Simulation summary

DFT-r2SCAN gives the (112̄0) surface of CSi₃ (P3m1) (5.1 Å thin film) a specific surface energy of 1.04 J/m2.
PET-OMat-S (machine-learned potential) gives the (112̄0) surface of CGe₂Si₃ (P3m1) (7.3 Å thin film) a specific surface energy of 0.59 J/m2.